Calculated properties

According to CCSD(T)//ωB97X-D3(BJ), gaseous S3 (name: trisulfur) (remark: not checked against measurements; spin-contaminated) has an IP_ad (cation rearranges during geometry optimization) of 9.15 eV and an electron affinity (vertical) of 2.24 eV. According to r²SCAN + Boltzmann transport, CrB-type YSi (Cmcm) (remark: this method missed its lab check) has an electron mean free path λ along a at 295 K, from the ρλ product and the phonon-limited resistivity of 8.24 nm, an electron mean free path λ along b at 295 K, from the ρλ product and the phonon-limited resistivity of 9.01 nm, a phonon-limited electron mean free path at 295 K along the c axis, calculated as ρλ divided by the phonon-limited resistivity of 6.99 nm, a current-weighted average electronic mean free path in the a direction at 295 K of 8.27 nm, a λe along b (current-weighted, T = 295 K) of 9.28 nm and a c-axis electron mean free path at 295 K (current-weighted average) of 7.76 nm. According to r²SCAN+rVV10, substitutional N on the Si site in freestanding MoSi2N4 monolayer (remark: an unsure charge correction; such values missed their lab check) has a (−2/−1) defect level above the top of the valence band of 1.96 eV, a (−2/−1) defect level below the bottom of the conduction band of -0.06 eV and a (-1/-2) transition level referenced to vacuum of -3.51 eV. At the r²SCAN+rVV10 level, Si-doped t-ZrO2 (P42/nmc) at 12.5% of cation sites, with dopants filling successive neighbouring cation planes perpendicular to the polar-phase c axis (Zr28Si4O64 supercell, zero stress) (remark: not checked against measurements; the tetragonal cell is distorted, and is tetragonal only on average) shows an arithmetic mean of the Voigt and Reuss bulk moduli of 185 GPa and a shear modulus G (VRH) of 62 GPa.